tetragonal LaNb2Ge2 (space group #139) by r2SCAN -> calculated density 7.47 g/cm3, decomposition energy ΔE_d (compound minus competing phases) 23 meV per atom, E_coh 5.59 eV per atom, electronic DOS g(E_F) 0.32 per eV per atom